First-principles data

Crystal & Space group & Case & experimental value & Theory & Remark & Result \\
\hline
ZrWO5 & I4mm & - & - & DFT (PBEsol) & - & mean electron effective mass 0.43 m_e \\
rhombohedral Ga2Al3P5 & R3m & - & - & DFT (LDA) & - & volume 20.0 Å³/atom \\
rhombohedral HgSbO2 & R-3m & - & - & DFT (r2SCAN) & - & density of states within about 0.2 eV of the Fermi level 0.525 states/eV per atom; mean Fermi velocity 2.664 10⁵ m/s \\
Nb2Ru4CuAl3 & Amm2 & +0.8% biaxial strain in the (010) plane & - & DFT (LDA) & - & volume 14.0 Å³/atom \\
tetragonal CrNbO4 (chromium niobate) & I-4m2 & +1% biaxial strain in the (110) plane, other dimensions held & - & LDA+U & - & net magnetic moment 0.50 μB/atom \\
trigonal In3GaSe2S2 & P3m1 & +3% biaxial strain in the (0001) plane, other dimensions held & - & PBE+D3(BJ) & - & computed band gap 0.34 eV \\
trigonal MnNbP2 & P-3m1 & - & - & DFT (PBE) & - & volume 14.5 Å³/atom \\
SnSi5C4Ge2 & P3m1 & +3% biaxial strain in the (10-10) plane & - & DFT (PBE) & - & density of states within about 0.4 eV of the Fermi level 0.210 states/eV per atom; mean in-plane stress, positive in tension 7.129 GPa \\
hcp thulium & - & -2% uniaxial strain along [11-20] & - & DFT (PBEsol) & doubtful & energy relative to the unstrained cell 1.262 meV/atom \\
trigonal MgZnSe2 & P3m1 & +1.6% biaxial strain in the (0001) plane & - & PET-OMAD-S+D3(BJ) (machine-learned potential) & - & lowest optical phonon at the zone centre (negative if imaginary) 46.26 cm⁻¹ \\
marcasite-type OsAs2 & - & - & - & DFT (r2SCAN) & - & bulk modulus 182 GPa \\
trigonal CdMgSSe & P3m1 & - & - & PET-OMat-S+D3(BJ) (machine-learned potential) & without LO-TO splitting & highest zone-center phonon frequency 339 cm-1 \\
alumotantite (aluminum tantalate) & - & +1.6% biaxial strain in the (010) plane & - & PW91 & - & computed band gap 3.33 eV \\
orthorhombic MnFeNi6 & Cmmm & - & - & MEAM (force field) & - & bulk modulus 181 GPa \\
monoclinic Mg4S3Te & Pm & - & - & SCAN & - & mean electron effective mass 0.26 m_e \\
PbGeS4 & Cmmm & - & - & DFT (PBE) & - & formation energy 0.13 eV/atom \\
PdPtNi2 & Cmmm & - & - & LDA (VWN) & - & net magnetic moment 0.43 μB/atom \\
rhombohedral KNdTe2 & R-3m & - & - & DFT (PBE) & - & net magnetic moment 0.75 μB/atom \\
trigonal SnSiC2 & P3m1 & -2.25% biaxial strain in the (0001) plane & - & MACE-MPA-0 (machine-learned potential) & without LO-TO splitting & highest zone-center phonon frequency 718 cm-1 \\
orthorhombic TaW & Cmmm & - & - & DFT (PBE) & - & density of states at the Fermi level 0.774 states/eV per atom; mean Fermi velocity 6.234 10⁵ m/s \\
AlB2-type vanadium diboride & - & - & formation enthalpy = -203.9 kJ/mol (hexagonal) & RPBE & doubtful: it includes the strain energy of another functional's geometry & formation energy -0.69 eV/atom \\
Ba2Si & Fm-3m & +0.75% biaxial strain in the (001) plane & - & DFT (PBE) & - & volume 43.3 Å³/atom \\
Ge3S2Se4 & - & isolated sheet & - & DFT (PBEsol) & doubtful & work function 5.53 eV \\
orthorhombic VFe2Sn & Ama2 & - & - & MACE-MPA-0 (machine-learned potential) & - & formation energy 0.04 eV/atom \\